First-principles data

With r2SCAN+rVV10, we obtain for an F atom (in F4H2MoN; bonded to Mo) of the adsorbed product of the step N-MoF5* + NH3 → N-MoF4(NH2)* + HF (earlier: MoF6 binds at N-H and loses F as HF) on β-Si3N4(0001) with 6.0 NH2 and 6.0 NH per nm² (coverage 0.67 per nm²) (remark: the product may have lower forms) a r(F-Mo) of 1.93 Å and a vertical distance above the highest heavy atom of the adsorbate-free surface of 3.2 Å.
With transition-state theory on optB88-vdW//r2SCAN+rVV10, we obtain for the reaction C6H6N* + H2 → aniline + H* at a full inhibitor layer of aniline (bound by aniline + OH* → C6H6N* + H2O; 2.7 per nm²) on amorphous TiO₂ with 4.1×10¹⁴ OH/cm² (at a gas pressure of 10 Pa, in a 1.46 nm² simulation cell) (remark: r2SCAN+rVV10 missed its lab check on layers' densities and losses; one patch of a glass that a learned potential made) a kB T² d ln k/dT for the reaction from the adsorbed state at 250 °C of 1.18 eV, a log10 of the surface reaction rate constant relative to the adsorbed state, k in s⁻¹, T = 250 °C of -0.9, a decadic logarithm of the reverse reaction rate constant, k in s⁻¹, at 250 °C of 7.4, an Arrhenius activation energy for product desorption into the gas phase at 250 °C of 1.19 eV, a 250 °C desorption rate constant of the gaseous product, as log10(k/s⁻¹) of 6.5 and a lg of the reactive collision probability at the surface at 250 °C of -14.1.
With r²SCAN, we obtain for tetragonal (P42/nmc) HfO2 with Y on 6.25% of the cation sites and compensating vacancies on 1.56% of the O sites, with the dopants filling adjacent cation planes in turn, normal to the polar phase's b axis (stress-free, Hf30Y2O63 cell) (remark: the tetragonal cell is distorted, and is tetragonal only on average) a shortest pseudocubic lattice parameter of 5.089 Å, a length of the middle pseudocubic axis of 5.094 Å and a longest cell edge in the pseudocubic setting of 5.182 Å.
Calculations on the reaction SiMe3(NMe2) → SiMe3* + NMe2* (SiMe3(NMe2) = (dimethylamino)trimethylsilane) on aminated monoclinic HfO2(001), with 3.8 bridging NH2 and 3.8 bridging OH per nm² (1.06 nm² cell, gas at 10 Pa) with transition-state theory on ωB97M-V//r2SCAN+rVV10 (remark: r2SCAN+rVV10 missed its lab check on sticking probabilities; the slab has a lower form; with estimated vibrations) yield a log10 of the surface reaction rate constant relative to the adsorbed state, k in s⁻¹, T = 250 °C of 2.1.
Calculations on the gas-phase reaction Zr(NMe2)3(OtBu) → Zr(NMe2)3 + OtBu with a collision-limit estimate on CCSD(T)//PBE0-D3(BJ) (remark: not checked against measurements) yield a log10 of the upper-bound first-order rate constant (s⁻¹) in the high-pressure limit at 200 °C of -36.0, a log10 of the upper-bound first-order rate constant (s⁻¹) in the high-pressure limit at 300 °C of -26.3 and a log10 of the upper-bound first-order rate constant (s⁻¹) in the high-pressure limit at 400 °C of -19.4.
With LAK on r2SCAN geometries, we obtain for an O atom (bonded to 1 In, 1 Ga and 2 Zn; 2.91 Å from the defect) at interstitial H (charge -1; as H on metal; nearest metals Zn at 1.6 Å, In at 2.0 Å, In at 2.4 Å, Zn at 2.8 Å and Ga at 3.7 Å) in amorphous multicomponent oxide with In, Ga and Zn cations in a mole ratio of 2:1:1 (remark: such values missed their lab check; a learned potential made the glass; usually not the lowest form at this charge; includes a lasting rearrangement of the glass; the sign means little, as η is near 1) a nuclear quadrupole coupling constant C_Q of ¹⁷O of -2.77 MHz.
Calculations on w-GaN:Sc with Sc at 16.7% of cation sites ((0001) film, equibiaxial strain +1%, one SQS realization (Ga₄₀Sc₈N₄₈), single polarization domain) with LDA (remark: the same calculation in r2SCAN+rVV10 missed its lab check) yield an effective d33 of a film clamped by its substrate, along the film normal of 5.14 pm/V.
With PBEsol on HSE06 geometries, we obtain for As on Si's site next to C on Si's site in alpha-quartz SiO2 (P3221) (charge 0, spin 1/2, about C1 symmetry, nucleus: O with 1 Si at 1.62 Å and 1 As at 1.73 Å, 1.73 Å from the atom with the most spin, the higher in isotropic coupling's size of 2 such) (remark: this charge is never the stable one) an isotropic part of the ¹⁷O hyperfine tensor of -24.8 MHz, an anisotropic ¹⁷O hyperfine coupling constant b (A∥ = a + 2b) of -8.91 MHz, a quadrupolar coupling constant χ of oxygen-17 of -7.53 MHz and a site spin magnetisation (Voronoi-cell integration) of 0.051 electrons.